Simulation summary

| Formula | Space group | Theory | Mean electron effective mass [m_e] |
|---|---|---|---|
| YLuGe2O7 | C2, monoclinic | DFT-PBEsol | 0.42 |
| Rb5HBr3F | Cm, monoclinic | DFT-HSE06 | 0.78 |